With LAK on r2SCAN geometries, we obtain for an O atom (bonded to 1 In, 1 Ga and 1 Zn; 3.50 Å from the defect) at an O vacancy holding two H (charge 0; as two H on metals; the missing O was bonded to 4 In; nearest metals In at 2.1 Å, In at 2.3 Å, In at 2.3 Å, In at 2.5 Å and Zn at 3.5 Å) in low-density a-InGaZnO4 (ρ = 5.53 g/cm³) (remark: such values missed their lab check; a learned potential made the glass; the structure isn't a minimum in HSE06) an oxygen-17 quadrupolar coupling C_Q of 5.29 MHz.